Mg<sub>10</sub>MnBi<sub>6</sub>Te<sub>2</sub> in P3m1
functional: r²SCAN+rVV10
computed offset of the lowest direct gap above the band gap E<sub>g</sub> in a free-standing single layer: 0.04 eV
ionisation energy of a free-standing layer: 4.80 eV
vacuum level difference across the freestanding monolayer: 0.00 eV
computed E<sub>g</sub>(monolayer) − E<sub>g</sub>(bulk): 0.08 eV
net magnetic moment per unit area of a freestanding monolayer: 0 μB per nm²